Computed values

| Crystal | Symmetry | System | Theory | Remark | Isotropic component of the ⁹¹Zr hyperfine tensor [MHz] |
|---|---|---|---|---|---|
| monoclinic ZrO2 | P21/c | Ge on Zr's site next to Ge on Zr's site, charge +1, spin 1/2, about Ci symmetry, nucleus: Zr with 7 O at 2.03 to 2.44 Å, 3.92 Å from the atom with the most spin, mean of 2 alike | DD-PBE0 on HSE06 geometries | the isotropic part is numerically unsure by about 3 MHz; the isotropic part lacks core polarization | -1.42 |